DFT results

Crystal, Space group, System, Method, Remark, Result, measured
Co₄La₂Sb₃As, Amm2, -, GGA-PBEsol, -, wavenumber of the lowest-lying optical phonon at the Brillouin zone centre (negative if imaginary) 65.24 cm-1, -
MgOCl, C2/m, -, MACE-MPA-0+D3(BJ) (machine-learned potential), -, cell volume per atom 15.4 Å³ per atom, -
Ti3Nb2Pd, P4/mmm, -, HSE06 hybrid DFT, -, cell volume per atom 16.7 Å³ per atom, -
Zr₃S₂Se₄, R3, -, rVV10, -, CBM effective mass 0.56 m_0, -
PbZnF₆, R3̄, -, AFQMC, -, cohesive energy 3.517 eV per atom, -
Be₂RaAsP, Cmcm, -, DD-r2SCANH, -, theoretical bandgap 1.13 eV, -
MnTe (manganese telluride), Cmc2₁, -2.4% biaxial strain in the (100) plane, PBEsol+DMFT, -, theoretical bandgap 2.44 eV, "unstrained MnTe (NiAs type, P63/mmc): band gap = 1.27 eV"
BiScSe, I4/mmm, -, GGA-PBEsol, -, modulus of rigidity (Hill average) 27.05 GPa; E_VRH 71.66 GPa; elastic stiffness constant C11 120.1 GPa; elastic stiffness constant C12 73.55 GPa; elastic stiffness constant C13 25.93 GPa; elastic stiffness constant C33 127.2 GPa, -
MgBa₂S₂Br₂, I4/mmm, -, DFT-LDA, -, orientationally averaged effective hole mass (harmonic average) 0.787 m_0, -
SrSnS2, R-3m, on the lattice of SrPbS2, GW (G₀W₀@PBE), -, theoretical bandgap 2.01 eV, -
O1-nickel dioxide, P3̄m1, "+1.6% uniaxial strain along [1-100], other dimensions held", vdW-DF2, doubtful: it relaxed to a cell whose proportions differ from the given one's by over 8%; without LO-TO splitting, highest phonon wavenumber at q = 0 (without LO–TO splitting) 585 cm-1, -
PbLiCl₃, Pm, -, SevenNet-0 (machine-learned potential), -, wavenumber of the lowest-lying optical phonon at the Brillouin zone centre (negative if imaginary) 51.53 cm-1, -